## α-quartz SiO2, Al_Si-Ge_Si pair, charge 0, spin 1/2, about C1 symmetry, nucleus: O with 1 Si at 1.59 Å and 1 Al at 1.69 Å, 2.72 Å from the atom with the most spin
r2SCAN on HSE06 geometries results
remark: HSE06, which gave the structure, may spread the hole too far
¹⁷O quadrupole coupling constant: -2.92 MHz
net spin within the atom's Voronoi cell: 0.088 electrons

## vacuum-separated HfO2 (-111) slab containing 5 cation layers and constructed from the monoclinic structure (space group P21/c), adsorbate: O as peroxide, atoms added per face per cell: 1, cell area: 44 Å²
PBEsol on r2SCAN+rVV10 geometries results
remark: not checked against measurements
surface energy per unit area (mean of both faces, relative to the crystal and free O2 at 0 K): 1.23 J m-2
energy with respect to the bulk monoclinic (P21/c) phase and isolated O2 at 0 K: 335.0 meV per cation
E_ads per O bound as peroxide (vs. bare film + O2, negative if favorable): 0.146 eV
magnitude of the vacuum-level step across the film: 0.00 eV

## a shorted capacitor of wurtzite Al0.75Y0.25N (0001) between Si-ended NiSi2(111) electrodes, 8 cation planes thick, ordered alloy with zigzag chains of the rarer cation, fluorite-type NiSi2 strained to fit the film, abrupt single-domain model
RPBE on r2SCAN+rVV10 geometries results
remark: not checked against measurements
E⊥ in the film (normal to the film plane, negative if opposing P): -1.8 MV/cm

## subsurface F interstitial in IrAl(110) (Al/Ir termination), 2.0 F nm⁻², minimum-energy site for 2.15 Å ≤ depth ≤ 4.3 Å
BEEF-vdW on rescaled rev-vdW-DF2 geometries results
remark: the same calculation in rev-vdW-DF2 missed its lab check on pure metals; reference state: has an imaginary mode, so a lower structure may lie near
energy relative to the adsorbed state F*: 5.52 eV

## reaction SiOCH(CH3)2* → CH3CH(CH3)O* + Si* on Si-terminated C49-TiSi2(021) (axes a < c < b)
rev-vdW-DF2 results
remark: not checked against measurements
surface reaction energy ΔE, each adsorbate in its own cell: -0.25 eV

## amorphous Al2O3 surface with an OH density of 7.2 nm⁻², reaction O-H* + MoO2Cl2 → O-MoO2Cl* + HCl at a full inhibitor layer of tris(dimethylamino)(methyl)silane (bound by SiMe(NMe2)3 + H* → SiC5H15N2* + C2H7N; 1.8 per nm²), 1.11 nm² periodic slab model
r2SCAN+rVV10 results
remark: not checked against measurements; one patch of a glass that a learned potential made; other bonds change too; the slab has a lower form
ΔETS (vs. separated reactants): -0.14 eV
activation barrier from the adsorbed state: 1.14 eV
ΔE_rxn (separated reactants → adsorbed products): -0.54 eV
ΔE, separated reactants → separated products: -0.17 eV

## CHCH(C)O* dissociation into CHCHO* and C* on Mo(111)
rev-vdW-DF2 results
remark: this method missed its lab check
activation energy from the adsorbed reactant: 0.96 eV

## the gas-phase dissociative ionization e⁻ + HfCl3(NMe2) → HfCl3 + NMe2⁺ + 2 e⁻
CCSD(T)//ωB97X-D3(BJ) results
remark: not checked against measurements; a ground state's spin is unsure; the ion is taken intact, though it has a lower isomer
minimum energy thermochemically required for the reaction at 0 K: 13.22 eV